Calculated properties

formula, space group, case, method, remark, electron work function [eV]
CuPtZr4, -, "(100) thin film, ~10 Å thick, outermost Zr replaced by Ti", r2SCAN, -, 3.62
In5NiY3, -, "(10-10) thin film, with a thickness of about 13 Å, orientation given in the ordered crystal's own axes", r2SCAN, -, 3.72
MoTa3, P4/nmm, "(001) surface, thickness t = 13.0 Å", HSE12s, -, 3.92
Ni2PtCo, P4mm, "(110) surface, thickness t = 5.5 Å", r2SCAN, -, 5.01
WTiSi, Pnma, "(100) surface, thickness t = 10.0 Å", HSE06, -, 3.21
MgPtIn, F-43m, "(110) surface, 8.9 Å film", r2SCAN, -, 4.06
Ni4YAs2, P42/mnm, "(001) surface, thickness t = 9.3 Å", PBEsol, -, 4.30
Au4Ca5Ge, P4/mmm, "(110) surface, thickness t = 5.0 Å", optB88-vdW, -, 2.89
Ni3Ti5, P4/mmm, "(110) surface, thickness t = 6.3 Å", r2SCAN, -, 3.89
Ca2Pd2Ag, Immm, "(100) surface, 8.9 Å film", PBEsol, -, 3.39
Sn2Au3Pd4, C2/m, "(010) surface, thickness t = 8.3 Å", r2SCAN, -, 4.73
RuRh3, Pm-3m, "(111) surface, 8.7 Å film", HSE06, -, 4.98
Ta2TiC2, C2/c, "(110) surface, thickness t = 17.7 Å", HSE06, -, 3.70
In3Te, Pnma, "(110) surface, thickness t = 8.8 Å", WC, -, 3.90
CuAgScY, P4mm, "(110) surface, thickness t = 9.5 Å", HSEsol, -, 3.38
RhIr2, P-3m1, "(0001) surface, thickness t = 6.6 Å", vdW-DF, -, 5.01
SnPd5Se2, I4/mmm, "2D slab, 1-layer-thick film", r2SCAN, -, 5.01
GeTe2, I-42d, "(110) surface, thickness t = 12.3 Å", PBEsol, doubtful, 4.83
NiTi, Pnma, "(010) surface, 4.1 Å film", r2SCAN+rVV10, -, 4.39
Ga2Pt2SrBa, P-3m1, "(11-20) surface, thickness t = 4.4 Å", HSE06, -, 2.73
W3Ta2Si10, C2/m, "(001) surface, thickness t = 10.2 Å", LDA, -, 4.37
Co2Ti2Y, I4/mmm, "(100) surface, thickness t = 12.3 Å", LDA, -, 3.31
Mn2FePdNi2, P4mm, "(110) surface, 5.8 Å film", r2SCAN+rVV10, -, 4.55
MoTaB, Cmcm, "(001) surface, thickness t = 6.3 Å", HSE06, -, 3.78
WNb, Cmmm, "(010) surface, thickness t = 6.8 Å", LDA+SOC, -, 4.91
Cu3Si2, R-3m, "(10-11) surface, thickness t = 4.6 Å", HSE06, -, 4.32
Ta3Al, Cmcm, "(010) surface, 9.5 Å film", HSE06, -, 4.51
La2Sc, R32, "(10-10) surface, 5.3 Å film", PBEsol, -, 3.15
IrSrO4, C2/c, "(001) surface, thickness t = 7.6 Å", r2SCAN, -, 5.28
PtBiSe, P213, "(001) surface, 9.7 Å film", MS-PBEl, -, 4.35
CuAuNi2, P4mm, "(110) surface, thickness t = 3.8 Å", PBEsol, -, 5.16
GaN, -, "(110) thin film, approximately 8 Å thick", LDA, doubtful, 4.90